## trigonal Bi2Y3Te (P-3m1, #164), wavelength: 1340, thickness: 10
r²SCAN+rVV10 results
smallest principal plasma frequency ħω_p: 3.34 eV
second-largest principal plasma energy ħω_p as a fraction of the largest: 1
1340 nm reflectivity: 51 %
plasmonic quality factor −ε1/ε2 at 1340 nm: 0.91
lightness L*: 68
a* value: -3

## tetragonal BeZn3Se4 (I-42m, #121)
r²SCAN+rVV10 results
elastic shear modulus: 35 GPa
Young's modulus of elasticity: 90 GPa

## HfMoN2 (Pnma), (103) surface
r2SCAN results
surface energy per unit area: 2.02 J m-2

## monoclinic SnIn2Sr2S7 (P21/m, #11)
r²SCAN+rVV10 results
bulk modulus B: 60 GPa